Calculated properties

We ran r2SCAN on an O atom (bonded to 3 Ga and 1 Zn; 2.79 Å from the defect) at an O vacancy holding one H (charge +1; as H on metal; the missing O was bonded to 1 In, 1 Ga and 1 Zn; nearest metals Ga at 2.1 Å, Zn at 2.1 Å, In at 2.7 Å, Ga at 2.7 Å and Zn at 3.1 Å) in amorphous In-Ga-Zn oxide (In:Ga:Zn = 1:4:1) (remark: such values missed their lab check; a learned potential made the glass; the sign means little, as η is near 1) and found that its quadrupole coupling C_Q of ¹⁷O is -1.92 MHz and its field-gradient asymmetry η is 0.97.